DFT results

At the DFT (r2SCAN) level, CsLiLa2O4 in Cmcm shows an electron mass (along a) of 0.49 m_e, an electron mass (along b) of 1.1 m_e and an electron mass (along c) of 1.6 m_e.

According to DFT (r2SCAN), In2K2O6Ru in No. 12 has an electron mass (along a) of 0.75 m_e and an electron mass (along b) of 0.89 m_e.

According to DFT (r2SCAN), GaHRaSi in No. 156 has an electron mass (in the ab plane) of 0.24 m_e and an electron mass (along c) of 1.1 m_e.

According to r2SCAN+rVV10, Li2Pb2O3 in P21/c has an electron mass (along b) of 0.48 m_e, an electron mass (at 12° from c) of 0.79 m_e and an electron mass (at 12° from the normal to the bc plane) of 1.3 m_e.

At the r2SCAN+rVV10 level, C7H7KO6S in P-1 shows an electron mass (at 9° from a) of 3.7 m_e, an electron mass (at 19° from the normal to the ac plane) of 12 m_e and an electron mass (at 12° from the normal to the ab plane) of 20 m_e.

At the r2SCAN+rVV10 level, C7H8O9PbS in No. 2 shows an electron mass (at 22° from b) of 5.2 m_e, an electron mass (at 21° from [11−1]) of 5.7 m_e and an electron mass (at 7° from [1−11]) of 8.5 m_e.

At the r2SCAN+rVV10 level, HoPaSe4 in No. 12 shows an electron mass (along b) of 2.9 m_e and an electron mass (at 2° from c) of 8.5 m_e.

According to r2SCAN+U, Y2FeAlO6 in P21/c has an electron mass (at 3° from the normal to the ab plane) of 12 m_e, an electron mass (along b) of 19 m_e and an electron mass (at 3° from a) of 20 m_e.

According to r2SCAN+U, FeMnO3 in No. 73 has an electron mass (along c) of 1.9 m_e, an electron mass (along b) of 15 m_e and an electron mass (along a) of 20 m_e.

At the DFT (r2SCAN) level, NaEuPS4 in P21/m shows an electron mass (along b) of 0.59 m_e, an electron mass (at 20° from [10−1]) of 0.77 m_e and an electron mass (at 6° from [101]) of 3.3 m_e.

At the r2SCAN+U level, MgNi2O4 in No. 141 shows an electron mass (in the ab plane) of 1.1 m_e and an electron mass (along c) of 2.2 m_e.

According to DFT (r2SCAN), GaNb2Rh2Sb in No. 122 has an electron mass (in the ab plane) of 0.24 m_e and an electron mass (along c) of 0.59 m_e.